optB86b-vdW on r²SCAN geometries run on TiSi2 (space group Cmcm), Y on Si's site, the lowest of the inequivalent sites (remark: not checked against measurements) finished: solution energy of Y relative to bulk Y and bulk Si = 1.96 eV
RPBE on rescaled r²SCAN geometries run on ZrN (zirconium nitride) (space group Fm-3m, cubic), Ar interstitial (Ar_i), most stable site, Ar takes a site of N and pushes that atom out, Ar next to 4 N and 6 Zr, host N displaced off the lattice sites, Ar taken from Ar gas (remark: not checked against measurements; the small cell strains the interstitial, raising its energy) finished: solution energy E_sol excluding zero-point energy = 12.62 eV, solution energy including r2SCAN zero-point energy = 12.68 eV
r²SCAN run on TaC (tantalum carbide) (space group Fm-3m, cubic), substitutional Ir on the Ta site (Ir_Ta) (remark: not checked against measurements) finished: solution energy of Ir relative to bulk Ir and bulk Ta = 4.34 eV
RPBE on r²SCAN geometries run on added Mg atom in a-Ru80P20, relaxed from the largest voids, mean over sites (remark: not checked against measurements; a learned potential made the glass) finished: E_sol vs. bulk Mg = 0.51 eV
r²SCAN on r²SCAN+rVV10 geometries run on non-crystalline La2Si2O7, one H2 molecule, at one cell's lowest site, centred 2.7 Å from the nearest atom of the undisturbed glass, closest contact H to O 2.48 Å (remark: not checked against measurements; a learned potential made the glass) finished: energy of solution from the gas phase (negative if energetically favourable) = 0.01 eV
PBEsol on r²SCAN geometries run on added Ir atom in a-Ga2O3, charge +1, Fermi level at mid-gap, mean over cells' lowest sites (remark: not checked against measurements; a learned potential made the glass) finished: E_sol vs. bulk Ir = 1.64 eV, solution energy referenced to the isolated Ir atom = -6.74 eV
optB86b-vdW on r²SCAN geometries run on TaN (tantalum nitride) (space group P-62m, hexagonal), substitutional Ti on the Ta site (Ti_Ta), the lowest of the inequivalent sites, rich limits set by the pure elements or spontaneous vacancies, ignoring other compounds (remark: not checked against measurements; may not be converged with the cell's size) finished: Ti impurity formation energy in the Ta-rich limit, referenced to bulk Ti = -1.42 eV, Ti impurity formation energy in the N-rich limit, referenced to bulk Ti = -4.10 eV
r²SCAN run on interstitial Sn in phosphosilicate glass, one P to every eight Si, charge 0, mean over cells' lowest sites (remark: not checked against measurements; the glass is a bond-switching model) finished: E_sol vs. bulk Sn = 1.35 eV, solution energy referenced to the isolated Sn atom = -1.78 eV
r²SCAN run on RhAl (rhodium aluminide) (space group Pm-3m, cubic), substitutional Si on the Al site (Si_Al) (remark: not checked against measurements) finished: solution energy of Si relative to bulk Si and bulk Al = 1.13 eV
r²SCAN run on AuAl2 (purple plague) (space group Fm-3m, cubic), substitutional Rh on the Al site (Rh_Al), rich limits set by the pure elements or spontaneous vacancies, ignoring other compounds (remark: not checked against measurements) finished: Rh impurity formation energy in the Au-rich limit, referenced to bulk Rh = 0.42 eV, Rh impurity formation energy in the Al-rich limit, referenced to bulk Rh = 1.15 eV
r²SCAN+rVV10 run on amorphous TiSi2O6, one NO molecule, at one cell's lowest site, centred 2.49 Å from the nearest atom of the undisturbed glass, closest contact N to Ti 2.73 Å (remark: not checked against measurements; a learned potential made the glass; bonds of the glass change; the search can miss sites where the gas takes an electron or reacts; counted from a lower form of the glass) finished: energy of solution from the gas phase (negative if energetically favourable) = -0.38 eV, ZPE correction to the solution energy = 0.04 eV
r²SCAN run on MoN (molybdenum mononitride) (space group Pnma, orthorhombic), substitutional Cd on the Mo site (Cd_Mo) (remark: not checked against measurements; the perfect host can distort, which makes this less sure) finished: solution energy of Cd relative to bulk Cd and bulk Mo = 3.22 eV
RPBE on rescaled r²SCAN geometries run on NbB2 (niobium diboride) (space group P6/mmm, hexagonal), chlorine trapped by the niobium vacancy, Cl next to 10 B and 2 Nb, including the vacancy's formation, Cl taken from HCl with release of H2, removed Nb referred to the pure element (remark: not checked against measurements; the real crystal is probably full of vacancies, unlike this ideal one) finished: solution energy E_sol excluding zero-point energy = 8.53 eV, solution energy including r2SCAN zero-point energy = 8.53 eV
r²SCAN run on TaSi2 (tantalum disilicide) (space group P6222, hexagonal), substitutional vanadium on the Ta site (remark: not checked against measurements) finished: solution energy of V relative to bulk V and bulk Ta = 0.22 eV
optB86b-vdW on r²SCAN geometries run on TiC (space group Fm-3m), Na on Ti's site, rich limits set by the pure elements or spontaneous vacancies, ignoring other compounds (remark: not checked against measurements) finished: Na impurity formation energy in the Ti-rich limit, referenced to bulk Na = 6.65 eV, Na impurity formation energy in the C-rich limit, referenced to bulk Na = 5.79 eV
RPBE on r²SCAN geometries run on TiSi (titanium monosilicide) (space group Pnma, orthorhombic), substitutional Os on the Ti site (Os_Ti), rich limits set by the pure elements or spontaneous vacancies, ignoring other compounds (remark: not checked against measurements) finished: Os impurity formation energy in the Ti-rich limit, referenced to bulk Os = 2.04 eV, Os impurity formation energy in the Si-rich limit, referenced to bulk Os = 0.56 eV
optB86b-vdW on r²SCAN geometries run on RuTi (space group Pm-3m, cubic), substitutional Ta on the Ti site (Ta_Ti), rich limits set by the pure elements or spontaneous vacancies, ignoring other compounds (remark: not checked against measurements) finished: Ta impurity formation energy in the Ru-rich limit, referenced to bulk Ta = -0.87 eV, Ta impurity formation energy in the Ti-rich limit, referenced to bulk Ta = 0.66 eV
r²SCAN+rVV10 on r²SCAN geometries run on added Mo atom in a-TeO2, charge +6, Fermi level at mid-gap, mean over cells' lowest sites (remark: not checked against measurements; a learned potential made the glass) finished: E_sol vs. bulk Mo = -0.46 eV, solution energy referenced to the isolated Mo atom = -6.44 eV
r²SCAN on r²SCAN+rVV10 geometries run on non-crystalline LaAlO3, one He atom, at one cell's lowest site, centred 2.56 Å from the nearest atom of the undisturbed glass, closest contacts He to O 2.62 Å and He to O 2.63 Å (remark: not checked against measurements; a learned potential made the glass) finished: energy of solution from the gas phase (negative if energetically favourable) = 0.17 eV
RPBE on rescaled r²SCAN geometries run on CoSi (cobalt monosilicide) (space group P213, cubic), Cl interstitial (Cl_i), most stable site, Cl next to 2 Co and 2 Si, host Si displaced off the lattice sites, Cl taken from Cl2 gas (remark: not checked against measurements; the small cell strains the interstitial, raising its energy) finished: solution energy E_sol excluding zero-point energy = 8.40 eV, solution energy including r2SCAN zero-point energy = 8.46 eV
RPBE on r²SCAN geometries run on Ti2CN (space group I41/amd, tetragonal), substitutional Ga on the Ti site (Ga_Ti), an ordered alloy (remark: not checked against measurements) finished: solution energy of Ga relative to bulk Ga and bulk Ti = 4.50 eV
r²SCAN run on IrAl (space group Pm-3m), interstitial Br, most stable site, Br next to 2 Al and 4 Ir, Br taken from Br2 gas (remark: not checked against measurements; the real crystal is probably full of vacancies, unlike this ideal one; the small cell strains the interstitial, raising its energy) finished: solution energy E_sol excluding zero-point energy = 11.12 eV, ZPE-corrected solution energy = 11.16 eV
PBEsol on r²SCAN geometries run on added Ga atom in a-Ni50Zr50, relaxed from the largest voids, mean over sites (remark: not checked against measurements; a learned potential made the glass) finished: E_sol vs. bulk Ga = -0.70 eV, E_sol(TS) of the lowest-barrier hop, ref. bulk Ga = 0.08 eV
optB86b-vdW on r²SCAN geometries run on OsAl (space group Pm-3m), Co on Os's site, rich limits set by the pure elements or spontaneous vacancies, ignoring other compounds (remark: not checked against measurements) finished: Co impurity formation energy in the Os-rich limit, referenced to bulk Co = -0.27 eV, Co impurity formation energy in the Al-rich limit, referenced to bulk Co = -1.01 eV
DD-PBE0 on r²SCAN geometries run on added Mo atom in a-Y2O3, charge +4, Fermi level at mid-gap, mean over cells' lowest sites (remark: not checked against measurements; a learned potential made the glass; the glass settled further in some cells) finished: solution energy referenced to the isolated Mo atom = -5.53 eV
r²SCAN run on MoC (molybdenum monocarbide) (space group P-6m2, hexagonal), substitutional Ga on the Mo site (Ga_Mo), rich limits set by the pure elements or spontaneous vacancies, ignoring other compounds (remark: not checked against measurements) finished: Ga impurity formation energy in the Mo-rich limit, referenced to bulk Ga = 4.26 eV, Ga impurity formation energy in the C-rich limit, referenced to bulk Ga = 3.83 eV
RPBE on r²SCAN geometries run on TiTaN2 (space group I41/amd, tetragonal), Sb interstitial (Sb_i), an ordered alloy (remark: not checked against measurements; it pushes an atom of N off its site) finished: E_sol(Sb) vs. bulk Sb = 11.92 eV
r²SCAN run on RuAl (space group Pm-3m), K on Al's site, rich limits set by the pure elements or spontaneous vacancies, ignoring other compounds (remark: not checked against measurements) finished: K impurity formation energy in the Ru-rich limit, referenced to bulk K = 6.83 eV, K impurity formation energy in the Al-rich limit, referenced to bulk K = 8.26 eV
PBEsol on r²SCAN geometries run on an extra Ni atom in amorphous SiOₓ with x = 1.5, charge 0, mean over cells' lowest sites (remark: not checked against measurements; the glass is a bond-switching model) finished: E_sol vs. bulk Ni = 1.36 eV, solution energy referenced to the isolated Ni atom = -4.10 eV
r²SCAN+rVV10 on r²SCAN geometries run on added Ag atom in a-Si2N2O, charge -1, Fermi level at mid-gap, mean over cells' lowest sites (remark: not checked against measurements; a learned potential made the glass; the guest binds to a flaw of the glass in some cells) finished: E_sol vs. bulk Ag = 1.99 eV, solution energy referenced to the isolated Ag atom = -1.18 eV
r²SCAN run on Al (aluminum) (space group Fm-3m, cubic), P interstitial (P_i), most stable site, P next to 6 Al, host Al displaced off the lattice sites, P taken from PH3 with release of H2 (remark: not checked against measurements) finished: solution energy E_sol excluding zero-point energy = 2.65 eV, ZPE-corrected solution energy = 2.47 eV
r²SCAN+rVV10 run on non-crystalline InGaZnO4, one Kr atom, at one cell's lowest site, centred 2.27 Å from the nearest atom of the undisturbed glass, closest contact Kr to Zn 2.65 Å (remark: not checked against measurements; a learned potential made the glass; bonds of the glass change) finished: energy of solution from the gas phase (negative if energetically favourable) = 1.68 eV, ZPE correction to the solution energy = 0.03 eV